{"formula": "monoclinic SrSbO₂F", "sg": "P2₁/m", "xc": "r²SCAN", "elastic constant (C46) [GPa]": -3.3}
{"formula": "trigonal GaBiTeO₆", "sg": "P312", "xc": "r²SCAN", "elastic constant (C11) [GPa]": 279, "elastic constant (C12) [GPa]": 130, "elastic constant (C13) [GPa]": 98.5, "elastic constant (C33) [GPa]": 186, "elastic constant (C44) [GPa]": 74.6, "elastic constant (C15) [GPa]": 27.7}
{"formula": "orthorhombic CaNi₂O₅", "sg": "Pmmn", "xc": "r2SCAN+U", "elastic constant (C44) [GPa]": 15.4, "elastic constant (C55) [GPa]": 25.9, "elastic constant (C66) [GPa]": 58.9}
{"formula": "Cs3MnH5", "sg": "I4/mcm", "xc": "r²SCAN", "elastic constant (C11) [GPa]": 20.3, "elastic constant (C12) [GPa]": 7.2, "elastic constant (C13) [GPa]": 8.2, "elastic constant (C33) [GPa]": 25.4, "elastic constant (C44) [GPa]": 9.7, "elastic constant (C66) [GPa]": 9.1}
{"formula": "orthorhombic Zn₃Au₅", "sg": "Cmmm", "xc": "r²SCAN", "elastic constant (C11) [GPa]": 159, "elastic constant (C12) [GPa]": 137, "elastic constant (C13) [GPa]": 117, "elastic constant (C22) [GPa]": 167, "elastic constant (C23) [GPa]": 117, "elastic constant (C33) [GPa]": 169}
{"formula": "triclinic C₂₄H₃₀Fe₄O₁₄", "sg": "P1̄", "xc": "r2SCAN+rVV10", "elastic constant (C11) [GPa]": 59.2, "elastic constant (C12) [GPa]": 12.4, "elastic constant (C13) [GPa]": 20.1, "elastic constant (C22) [GPa]": 55.1, "elastic constant (C23) [GPa]": 19.4, "elastic constant (C33) [GPa]": 64.9}
{"formula": "Y3AlC3", "sg": "Pmma", "xc": "r2SCAN+rVV10", "elastic constant (C11) [GPa]": 139, "elastic constant (C12) [GPa]": 47.8, "elastic constant (C13) [GPa]": 54.9, "elastic constant (C22) [GPa]": 167, "elastic constant (C23) [GPa]": 48.5, "elastic constant (C33) [GPa]": 202}
{"formula": "monoclinic TiCr₂O₅", "sg": "C2/c", "xc": "r2SCAN+U", "elastic constant (C46) [GPa]": 0.9}
{"formula": "monoclinic FeBaF₅", "sg": "P2₁/c", "xc": "r2SCAN+U", "elastic constant (C46) [GPa]": -5.4}
{"formula": "C12H14O16Zn3", "sg": "P-1", "xc": "r2SCAN+rVV10", "elastic constant (C11) [GPa]": 23.5, "elastic constant (C12) [GPa]": 14.1, "elastic constant (C13) [GPa]": 22.2, "elastic constant (C22) [GPa]": 25.9, "elastic constant (C23) [GPa]": 10.0, "elastic constant (C33) [GPa]": 102}
{"formula": "monoclinic Ta₂Si₂O₁₂S", "sg": "Cc", "xc": "r²SCAN", "elastic constant (C11) [GPa]": 198, "elastic constant (C12) [GPa]": 92.3, "elastic constant (C13) [GPa]": 64.5, "elastic constant (C22) [GPa]": 194, "elastic constant (C23) [GPa]": 62.2, "elastic constant (C33) [GPa]": 62.9}
{"formula": "orthorhombic CuPt₂Zr", "sg": "Pmmn", "xc": "r²SCAN", "elastic constant (C11) [GPa]": 314, "elastic constant (C12) [GPa]": 116, "elastic constant (C13) [GPa]": 174, "elastic constant (C22) [GPa]": 365, "elastic constant (C23) [GPa]": 131, "elastic constant (C33) [GPa]": 303}
{"formula": "monoclinic NbLa₅N₆", "sg": "C2/m", "xc": "r²SCAN", "elastic constant (C46) [GPa]": 0.4}
{"formula": "tetragonal CuNiYGe₂", "sg": "I4̄m2", "xc": "r²SCAN", "elastic constant (C11) [GPa]": 205, "elastic constant (C12) [GPa]": 57.7, "elastic constant (C13) [GPa]": 94.5, "elastic constant (C33) [GPa]": 188, "elastic constant (C44) [GPa]": 62.9, "elastic constant (C66) [GPa]": 49.6}
{"formula": "Pd6CuAu", "sg": "P4/mmm", "xc": "r²SCAN", "elastic constant (C11) [GPa]": 210, "elastic constant (C12) [GPa]": 160, "elastic constant (C13) [GPa]": 157, "elastic constant (C33) [GPa]": 210, "elastic constant (C44) [GPa]": 73.8, "elastic constant (C66) [GPa]": 79.7}
{"formula": "triclinic C₁₄H₁₄CoN₂O₄", "sg": "P1̄", "xc": "r2SCAN+rVV10", "elastic constant (C24) [GPa]": 9.7, "elastic constant (C25) [GPa]": -4.0, "elastic constant (C26) [GPa]": 5.0, "elastic constant (C34) [GPa]": 33.5, "elastic constant (C35) [GPa]": -21.3, "elastic constant (C36) [GPa]": -12.9}